r2SCAN gives a neutral Ta vacancy (site 1 of 2) in HfO8Ta2Zr (space group Pm, No. 6) (24-atom supercell) a D(E) averaged from about 0.4 eV below to about 0.4 eV above EF of 0.301 states/eV per atom.

PBE gives InAlAs2 (space group R3m) a calculated largest gap near EF of 0.661 eV and a calculated ε(lowest unoccupied) − ε(highest occupied) of 0.661 eV.

SevenNet-0 (machine-learned potential) gives Cd2Mg2O8SiSn (space group Imm2, No. 44) a formation energy per atom of -1.96 eV atom⁻¹.

PBE0@PBE gives a (110)-oriented film of InP (indium phosphide) (~8 Å thick) a valence band maximum below the vacuum level of 5.97 eV.